DFT results

| Compound | Functional | Remark | Effective work function [eV] |
|---|---|---|---|
| Co on amorphous ZrO2 | DFT-r2SCAN | a learned potential made the glass; this method failed a lab check: effective work function on HfO₂ | 4.37 |